formula  space group  system  functional  result
Y$_{3}$LaO$_{6}$  R3, No. 146  -1.5% biaxial strain in the (0001) plane, other dimensions held  HSE06@PBE  calculated E$_{gap}$ 6.05 eV
TaP  P-62m  -  r2SCAN+SOC  density of states within about 0.2 eV of the Fermi energy 0.319 states/eV per atom
Ni$_{3}$FeMn$_{2}$  Pmmm, No. 47  -  r²SCAN  magnetic moment per atom 1.92 Bohr magnetons per atom
Li2TaNbO6  C2  -1% uniaxial strain along [010]  GGA-PBEsol  conduction-band effective mass 1.56 m_e